Simulation summary

compound & symmetry & system & functional & remark & result \\
\hline
RhAl3 & No. 123 & (110) slab, 10.1 Å thick & DFT-PBEsol & doubtful: it includes the strain energy of another functional's geometry & specific surface energy 1.7 J/m^2 \\
Cd2ZnSeTe2 & No. 156 & nitrogen dopant on a selenium site (N_{Se}), substitution level 1/4 & DFT-PBEsol & - & ΔE_sub 3.1 eV \\
SnCdO2 & - & freestanding sheet & DFT-PBE & doubtful & E_vac − E_CBM 3.5 eV \\
TaNb2AsP2 & No. 8 & - & DFT-PBEsol & - & DOS near EF (about ±0.4 eV) 0.236 states/eV per atom; mixing enthalpy with respect to Cm Nb3AsP2 and Cm Ta3AsP2 -0.082 meV per atom \\